Computed values

- OH-terminated amorphous SiO2 (4.1 OH nm⁻²), band of the bend of OH bonded to Si (mixed with the Si-O stretch of OH bonded to Si; motion of the slab's own bonds; the 2nd highest in wavenumber of 4 such; one mode per cell) at the reacting site before the step O-H* + Hf(NEtMe)4 → O-Hf(NEtMe)3* + HNEtMe, 1.5 nm² surface cell: DFT (PBEsol) (remark: such values missed their lab check in r2SCAN+rVV10; one small patch, and a learned potential made the glass) ν̃_harm 1057 1/cm
- InGaZnO4 quenched into the amorphous state at 270 K ps⁻¹, Ga atom (neighbours O at 1.80, 1.84 and 1.85 Å; nearest metal Zn at 2.88 Å; 1.98 Å from the defect) with the most spin in its sphere at an O vacancy (charge +1; the missing O was bonded to 2 Ga and 1 Zn; nearest metals Ga at 1.8 Å, Ga at 2.0 Å, Zn at 2.5 Å, Zn at 3.1 Å and In at 3.3 Å): DFT (r2SCAN) (remark: not checked against measurements; a learned potential made the glass; this method's Ga and In couplings were 30 to 70% too small in two measured radicals; the isotropic part lacks core polarization; this form is never the stable one in HSE06) ⁶⁹Ga isotropic hyperfine coupling constant 910 MHz, principal value of A(⁶⁹Ga) with the smallest magnitude 865 MHz, ⁶⁹Ga hyperfine coupling Ayy (intermediate-magnitude principal value) 866 MHz, principal ⁶⁹Ga hyperfine coupling constant of largest magnitude 1000 MHz
- step in which adsorbed RuCl2 and adsorbed H react to give adsorbed RuCl and adsorbed HCl on Ru(0001): harmonic transition-state theory on r2SCAN+rVV10//rev-vdW-DF2 (remark: the same calculation in rev-vdW-DF2 missed its lab check on barriers; only an estimate, as no saddle converged) log10 k_fwd (s⁻¹ per site, unit coverages) at 200 °C -7.0, log10 k_fwd (s⁻¹ per site, unit coverages) at 300 °C -3.1, log10 k_fwd (s⁻¹ per site, unit coverages) at 400 °C -0.4, log10 of the backward rate constant in site⁻¹ s⁻¹ at 300 °C and unit coverages 11.6
- freestanding HfO2 membrane with (001) faces and 6 cation layers, derived from the polar oIII polymorph (Pca2_1), polar direction c, strained -3% along both in-plane directions, no surface passivation, sides designated by the polarization of the bulk-truncated slab: r2SCAN+rVV10 (remark: not checked against measurements; the film left that phase as it relaxed, and what it became depends on the search) bond length averaged over cation layer 1 counting inward from the face toward which the polarization points 2.042 angstrom, bond length averaged over cation layer 2 counting inward from the face toward which the polarization points 2.106 angstrom, bond length averaged over cation layer 3 counting inward from the face toward which the polarization points 2.122 angstrom, bond length averaged over cation layer 4 counting inward from the face toward which the polarization points 2.118 angstrom, bond length averaged over cation layer 5 counting inward from the face toward which the polarization points 2.105 angstrom, bond length averaged over cation layer 6 counting inward from the face toward which the polarization points 2.040 angstrom